{"formula": "CH₃CCH* dissociation to CH₃CC* and H* on the Al/Ni-terminated NiAl(110) surface at a preadsorbed Al(CH₃) coverage of 5.3 nm⁻²", "case": "0.94 nm² cell", "xc": "harmonic transition-state theory on optB88-vdW//rev-vdW-DF2", "remark": "the same calculation in rev-vdW-DF2 missed its lab check on clean surfaces' barriers; the layer rearranges into a higher form than its reference, and a lower one may exist; any barrier to entering the layer is left out", "log10 of the reaction probability per collision from the gas (300 °C, if the layer doesn't block it)": -3.2}
{"formula": "F on O's site in amorphous In-Ga-Zn oxide (In:Ga:Zn = 10:1:1)", "xc": "DFT-r2SCAN", "remark": "a learned potential made the glass; not checked against measurements; a lower hop is often missed; one hop doesn't show how mobile it is; the sites that gave a value needn't be typical", "standard deviation over sites of the lowest single-hop barrier (charge +1, F moves to another place) [eV]": 0.48}
{"formula": "the gas-phase dissociation Fe(CO)3(py)⁻ → Fe(CO)3⁻ + pyridine", "case": "py: pyridine", "xc": "ωB97M-V//ωB97X-D3(BJ)", "remark": "not checked against measurements; spin-contaminated; a ground state's spin is unsure", "dissociation energy at 0 K [eV]": 0.86}
{"formula": "Ga-Zn-O in the amorphous phase (Ga:Zn at. ratio 1:1)", "case": "Ga atom (bonded to 4 O; 3.72 Å from the defect) at an O vacancy (charge +2; the missing O was bonded to 2 Ga and 1 Zn; nearest metals Ga at 2.0 Å, Ga at 2.4 Å, Zn at 2.7 Å, Ga at 3.5 Å and Ga at 3.7 Å)", "xc": "DFT-r2SCAN", "remark": "such values missed their lab check; a learned potential made the glass", "quadrupole coupling C_Q of ⁷¹Ga [MHz]": 13.4, "field-gradient asymmetry η": 0.74}
{"formula": "diamond cubic silicon", "case": "complex formed by gold on a lattice site and sulfur on a lattice site (Au_{Si}–S_{Si}), charge 0, spin 1/2, about Cs symmetry, nucleus: Si with 4 Si at 2.36 to 2.37 Å, 3.8 Å from the atom with the most spin, mean of 2 alike", "xc": "DFT-HSE06", "remark": "the isotropic part lacks core polarization", "isotropic ²⁹Si hyperfine coupling a [MHz]": -26.7, "axial ²⁹Si hyperfine coupling b (A∥ = a + 2b) [MHz]": -3.97}
{"formula": "gaseous AlCl2(hmds)⁺", "case": "doublet, cation of: (bis(trimethylsilyl)amido)dichloroaluminium", "xc": "ωB97X-D3(BJ)", "Hirshfeld charge on the Al atom [e]": 0.55, "Hirshfeld charge on each Cl atom [e]": -0.13, "Hirshfeld charge on the bis(trimethylsilyl)amido ligand [e]": 0.70, "Hirshfeld spin population on the Al atom": 0.04, "Hirshfeld spin population on each Cl atom": 0.02, "Hirshfeld spin population on the bis(trimethylsilyl)amido ligand": 0.93}
{"formula": "m-phase ZrO₂ (P21/c) containing magnesium at 3.12% and tungsten at 3.12% of all cations", "case": "stress-free, one quasi-random Zr30MgWO64 cell", "xc": "HSE06 on r2SCAN+rVV10 geometries", "remark": "not checked against measurements", "computed band gap (counting any defect levels) [eV]": 3.81}
{"formula": "gaseous Si(NH2)2", "case": "name: diamidosilicon", "xc": "binary-encounter-Bethe (BEB) theory on Hartree-Fock orbitals with an ωB97M-V threshold", "remark": "this method missed its lab check", "peak total electron-impact ionization cross section [Å²]": 8.48}
{"formula": "Si dangling bond (backed by three O) with Al in place of the Si near the interface of SiO2 on Si(110)", "case": "4.3 Å into the amorphous SiO2 from interface 2", "xc": "DFT-HSE06", "remark": "one site in one model", "net spin moment (charge state 0) [μB]": 0.00, "length of the Al atom's shortest bond, to O (charge state 0) [Å]": 1.655, "intrinsic atomic orbital (IAO) charge of the Al atom (charge state 0) [e]": 1.51}
{"formula": "intermediate of the gas-phase reaction Ru(cyclo[CHCHCHCHN])(EtCp) + Si(NH2)4 → Ru(cyclo[CHCHCHCHN])(NH2) + Si(NH2)3(cyclo[C(CH2CH3)CHCHCHCH])", "case": "singlet, with both the old and the new bonds; second reactant: a molecular model of an amino group; surface modeled: silicon nitride", "xc": "ωB97X-D3(BJ)", "Si-C distance (bond that the reaction forms) [Å]": 1.94, "Si-C Mayer bond order (bond that the reaction forms)": 0.84}
{"formula": "amorphous 1:3:6 indium-gallium-zinc oxide", "case": "O atom (bonded to 2 In and 2 Zn; 2.80 Å from the defect) at an O vacancy holding one H (charge -1; as H on metal; the missing O was bonded to 3 In and 1 Zn; nearest metals In at 2.1 Å, Zn at 2.3 Å, In at 2.4 Å, In at 2.4 Å and In at 3.1 Å)", "xc": "LAK on r2SCAN geometries", "remark": "such values missed their lab check; a learned potential made the glass; it may ionize in a larger cell; metals trap two of the electrons, and in HSE06 such forms are almost never as stable as charge +1", "quadrupole coupling C_Q of ¹⁷O [MHz]": 3.08}
{"formula": "β-Si₃N₄(10-10) with 4.5 NH₂ and 4.5 NH per nm², after adsorbing 4.5 HF per nm²", "case": "1.32 nm² cell", "xc": "HSE06//r2SCAN+rVV10", "shift of the vacuum level from the unmodified surface (against the potential deep in the slab) [eV]": 0.34}